{"compound": "Co/Si-terminated CoSi2(110) with adsorbed CH3CH2NHCH3", "method": "rev-vdW-DF2", "remark": "this method missed its lab check on binding energies", "harmonic Gibbs free energy of adsorption at 10 Pa and 200 °C [eV]": 0.11, "harmonic Gibbs free energy of adsorption at 10 Pa and 300 °C [eV]": 0.37, "harmonic Gibbs free energy of adsorption at 10 Pa and 400 °C [eV]": 0.63}
{"compound": "densified amorphous SiO2", "system": "reaction Si-O + HCl → Si-Cl + H-O of one molecule with one Si-O bond, at one 1.64 Å bond picked for a low transition state, with the attacked Si bonded to 4 O, and the leaving O to 2 Si at an angle of 133° to the bond, in the product", "method": "r2SCAN+rVV10", "remark": "the glass is a bond-switching model", "internuclear distance r between the attacked silicon and the leaving oxygen [angstrom]": 2.89, "d(Si–Cl) between the attacked atom and the Cl from the molecule [angstrom]": 2.04, "distance between the Cl of the molecule and the transferred H [angstrom]": 2.66, "r(leaving O···transferred H) [angstrom]": 0.97}
{"compound": "baddeleyite (zirconium(IV) oxide)", "system": "Nb at the Zr position, charge -1, spin 1, about C1 symmetry, nucleus: Zr with 7 O at 2.07 to 2.26 Å, 3.43 Å from the atom with the most spin", "method": "DD-PBE0 on HSE06 geometries", "remark": "hardly checked against measurements for such a metal; the isotropic part lacks core polarization", "axial hyperfine parameter b of ⁹¹Zr (defined by A∥ = a + 2b) [MHz]": 0.21}
{"compound": "the aqueous cleavage of the Si-Si bond of Si(OH)3-SiH(SiH3)2 (a cluster model of silicon) by F⁻", "system": "3 further explicit waters, etchant at 1 mol/L, associative path", "method": "r2SCAN-D4/SMD//B3LYP-D4", "remark": "this method missed its lab check; the change with temperature is unreliable", "log10 of the Eyring rate constant per bond (s⁻¹) at 80 °C and 1 M etchant": 5.9}
{"compound": "Si–O bond cleavage in SiH(CH3)2-OSiH3 (silylated oxide or low-k film cluster model) by OH⁻ in aqueous solution", "system": "microsolvated by 3 extra waters, 1 mol/L etchant, associative route", "method": "B3LYP-D4/C-PCM", "remark": "this method missed its lab check", "rise in G at 25 °C evaluated between the same two points as the ωB97M-V barrier [kJ mol⁻¹]": 64.8}
{"compound": "SiH2I2(ads) → SiHI2(ads) + H(ads) on Si-terminated PtSi(011), axes b < a < c, at an F precoverage of 10.1 nm⁻²", "system": "A = 1.58 nm²", "method": "harmonic transition-state theory on rev-vdW-DF2", "remark": "this method missed its lab check on clean surfaces' barriers; the layer has a lower arrangement that the search missed; the surface itself rearranges; counts from the reactant's rearranged layer; the top may be too high, as its layer is in a higher form than the reactant's; may include a further rebuilding of the surface; any barrier to entering the layer is left out", "log10(reaction probability per collision from the gas) at 300 °C, site blocking by the layer ignored": -4.5}
{"compound": "the aqueous cleavage of the Si-O bond of Si(CH3)(OH)2-OH (a cluster model of a low-k organosilicate) by water", "system": "3 further explicit waters, in pure water, an alternative to the lowest path found, associative path", "method": "PBE0-D3(BJ)/SMD//B3LYP-D4", "remark": "this method missed its lab check", "ΔG‡(25 °C, largest rise from reactants or any earlier minimum) [kJ mol⁻¹]": 110.4}
{"compound": "bare hexagonal La2O3(0001)", "system": "ordered monolayer of the amine C10H6F17N (R-NH2 → RNH2*, R = 1H,1H,2H,2H-perfluorodecyl), 2.99 molecules/nm², 2 per cell", "method": "r2SCAN+rVV10 on rev-vdW-DF2 geometries", "remark": "not checked against measurements", "monolayer formation energy per molecule from the uncoated substrate and the vapor (negative values favorable) [eV]": -1.61}